Computed values

Compound & Space group & System & experiment & Method & Remark & Result \\
\hline
HfAgZn & I4mm & - & - & LDA & doubtful: it includes the strain energy of another functional's geometry & formation energy per atom -0.1 eV per atom \\
Be2ZnTe3 & Cc & - & - & r²SCAN & - & unit-cell edge length a 7.106 Å; unit cell dimension b 12.33 Å; unit-cell parameter c 7.098 Å \\
D019 MoCo$_3$ & - & - & - & r²SCAN & - & net magnetic moment of the simulation cell (spin only) 11.66 μ_B; largest local spin magnetic moment μ$_{spin}$ 0.825 μ_B \\
MnFe$_3$CoNi(110) slab & P4mm & 3.5 Å slab & - & HSEsol & - & calculated VBM–CBM gap 0.0 eV \\
hexagonal Ti$_5$Si$_3$ & - & $\mathrm{Cu_{Si}}$, Cu doping level: 16.7% & - & WC & - & density of states N(E) averaged over approximately E$_F$ ± 0.4 eV 0.850 states/eV per atom \\
Ir$_3$Co & - & thin (100)-oriented layer, approximately 8 Å thick & - & r²SCAN & doubtful & work function φ 5.2 eV \\
MgRh$_2$In(110) slab & Fm$\bar{3}$m & 4.4 Å slab & - & r²SCAN & - & surface energy per unit area 1.6 J/m2 \\
orthorhombic LaTiO$_3$(100) slab & - & 11.2 Å slab & - & HISS & - & density of states N(E) averaged over approximately E$_F$ ± 0.2 eV 0.307 states/eV per atom \\
Cu$_3$AsS$_4$ & P$\bar{4}$3m & $\mathrm{Pd_{Cu}}$, Pd doping level: 16.7% & - & r2SCAN+SOC & - & density of states N(E) averaged over approximately E$_F$ ± 0.4 eV 0.401 states/eV per atom \\
Ta$_4$FeZn(101) slab & P4/mcc & 5.8 Å slab & - & r²SCAN & - & mean nearest-neighbor separation 2.477 Å; geometric slab thickness excluding atomic radii 4.416 Å; minimum interatomic distance 2.321 Å \\
InAl$_2$As$_2$Sb & P3m1 & - & - & r²SCAN & - & calculated HOMO-LUMO energy gap ΔE$_{HL}$ 0.000 eV \\
BaIr2BAs & I4mm & (100) surface, 9.9 Å film & - & PBEsol & - & density of states N(E) averaged over approximately E$_F$ ± 0.2 eV 0.419 states/eV per atom \\
LuSeO3F & P21/m & (010) surface, 10.3 Å film & - & r²SCAN & - & ionization potential (IP) 7.0 eV \\
Zr$_8$C$_3$N$_2$ & C2/m & - & - & r2SCAN+SOC & doubtful: it includes the strain energy of another functional's geometry & formation energy per atom -1.2 eV per atom \\
ScAl$_2$ & Cmmm & $\mathrm{Vac_{Al}}^{0}$, simulation box of 72 atoms & - & LDA & - & density of states N(E) averaged over approximately E$_F$ ± 0.4 eV 0.443 states/eV per atom \\
Rb$_2$NaCrCl$_6$ & Fm$\bar{3}$m & $\mathrm{Ti_{Cr}}$, on 1 of 4 sublattice sites & - & HSE06 & - & calculated widest gap in the density of states around E$_F$ 1.847 eV; net magnetic moment of the simulation cell (spin only) 10 μ_B; largest local spin magnetic moment μ$_{spin}$ 2.932 μ_B \\
Sc$_4$InGeC$_2$(11$\bar{2}$0) slab & P$\bar{6}$m2 & 4.9 Å slab & - & HSE06 & - & calculated VBM–CBM gap 0.0 eV \\
Ta$_3$W$_3$C$_2$N$_4$ & P3m1 & vanadium replacing W (site 2 of 3), V doping level: 8.33% & - & r²SCAN & - & unit-cell edge length a 2.917 Å; unit-cell parameter c 17.12 Å; mean dopant–neighbour distance over the 6 closest atoms 2.170 Å; relative variation of the volume per atom -0.486 % \\
PtSbSe(11$\bar{2}$0) slab & P3m1 & 3.9 Å slab & - & r²SCAN & doubtful & density of states N(E) averaged over approximately E$_F$ ± 0.2 eV 0.778 states/eV per atom \\
NbMoN & P4/nmm & - & a = 3.095, c = 7.799 Å & r²SCAN & - & unit-cell edge length a 3.091 Å; unit-cell parameter c 7.797 Å; density 9.045 g/cm³; mean nearest-neighbor separation 2.169 Å; minimum interatomic distance 2.152 Å \\
MgMoF$_6$ & C2/m & - & - & r2SCAN+D3(BJ) & - & largest local spin magnetic moment μ$_{spin}$ 1.261 μ_B \\
Ba$_3$CaAu & R$\bar{3}$m & $\mathrm{La_{Ca}}$, on 1 of 7 sublattice sites & - & HISS & - & density of states N(E) averaged over approximately E$_F$ ± 0.4 eV 1.106 states/eV per atom \\
LaRuNiGa$_2$(100) slab & P4/nmm & 8.7 Å slab & - & MS-PBEl & doubtful: it includes the strain energy of another functional's geometry & surface energy per unit area 1.4 J/m2 \\
CoPdNi$_2$(11$\bar{2}$0) slab & R3m & 6.4 Å slab & - & HSE06 & - & largest local spin magnetic moment μ$_{spin}$ 2.247 μ_B \\